Computed values

r²SCAN gives La on Hf's site in a stack of amorphous HfO2 between TiN(001) electrodes (8.5 Å from the electrode's outer plane at interface 2, in the amorphous HfO2, at a site bonded to 6 O, 8.6×10¹³ per cm²) (remark: one site in one model; not checked against measurements) an energy of formation with respect to double hexagonal close-packed lanthanum and hexagonal close-packed hafnium, with the Fermi level set by the electrode of -0.67 eV.